Simulation summary

Measurements on As2Te3 (C2/m) find a band gap of 1.0 eV (monoclinic, 0 K). At the DFT-LDA level, arsenic(III) telluride (C2/m) (remark: doubtful) shows a computed widest DOS gap near the Fermi level E_F of 0.301 eV and a computed gap between the highest occupied and lowest unoccupied levels of 0.301 eV.
According to DFT (PBE), a neutral barium self-interstitial in Ba3Si4 (P42/mnm) (28-atom cell, Ba-rich) (remark: doubtful: it includes the strain energy of another functional's geometry) has a formation energy of 2.26 eV.
According to r2SCAN+rVV10, a neutral tellurium-on-selenium antisite defect (next to 3 Mo) in TaMoSe2Te2 (P3m1) (24-atom cell) has a DOS within ~0.4 eV of E_F of 0.413 states/eV per atom.
At the PBE+D3 level, a substitutional arsenic impurity at the selenium site (3-fold site) in paraguanajuatite (bismuth triselenide) (4.76% As) (remark: doubtful) shows a net spin magnetization integrated over the cell of 0.062 μ_B and a maximum spin magnetic moment on a single atom of 0.006 μ_B.
According to DFT (PBEsol), the InGaAlAs3(11-20) surface (P3m1) (4.1 Å film) has an avg. NN distance r_NN of 2.443 Å, a distance between the top and bottom atomic planes of the slab of 2.853 Å and a shortest interatomic distance of 2.404 Å.
At the r2SCAN+D3(BJ) level, a thin (11-20)-oriented layer of Cd2PCl (about 9 Å thick (on the ordered crystal's own axes), with Sb for the outermost P) shows an ionization energy of 5.22 eV.
Experimentally, CoAs2 (P21/c) has a formation enthalpy of -92.1 kJ/mol. According to DFT (PBEsol), CoAs2 (P21/c) has an E_f of -0.39 eV/atom.
According to DFT (PBE), a neutral Li interstitial in CdZn5S6 (P3m1) (36-atom cell, from the pure elements) has a formation energy of 0.59 eV.